r2SCAN on HSE06 geometries gives a pair made of a vacancy on the Mg sublattice and a vacancy on the O sublattice in B1 MgO (q = -1, S = 1/2, near-C4v symmetry) a sum of Mg atomic spin populations of 0.75 electrons and a sum of O atomic spin populations of 0.25 electrons.